Computed values

With LAK on r2SCAN geometries, we obtain for an O atom (bonded to 2 In and 1 Zn; 3.52 Å from the defect) at an O vacancy holding one H (charge -1; as H on metal; the missing O was bonded to 1 In, 1 Ga and 1 Zn; nearest metals In at 1.8 Å, Zn at 1.9 Å, Ga at 2.1 Å, In at 2.7 Å and In at 3.5 Å) in amorphous InGaZnO$_4$ (a-InGaZnO$_4$) (remark: such values missed their lab check; a learned potential made the glass; it may ionize in a larger cell; metals trap two of the electrons, and in HSE06 such forms are almost never as stable as charge +1) a quadrupole coupling C_Q of ¹⁷O of 4.33 MHz.